Compound; Space group; Case; Functional; Remark; Result; observed
β-lithium aluminide; Fd-3m; uniaxial strain ε = +1.5% along [111]; PBE+D4; -; "density of states within about 0.2 eV of the Fermi level 0.175 states/eV per atom; mean Fermi velocity 5.544 10⁵ m/s; energy relative to the unstrained cell 1.236 meV/atom; uniaxial stress, positive in tension 1.763 GPa"; -
NbTiMo2; Cmmm; -; DFT-PBEsol; -; "transverse speed of sound in a polycrystal 2.794 km/s; elastic Debye temperature 372.6 K"; -
rock-salt calcium sulfide; Fm-3m; uniaxially strained by +2% along [001], zero transverse strain; PBE0@PBE; -; theoretical band gap 4.23 eV; unstrained CaS (NaCl type, Fm-3m): band gap = 4.43 eV (single crystal, 2 K, indirect, X conduction band to Gamma valence band)
CdCSe3; R-3c; -; SevenNet-l3i5 (machine-learned potential); "doubtful: it relaxed to a cell whose proportions differ from the given one's by over 8%; without LO-TO splitting"; top optical phonon 650 cm-1; -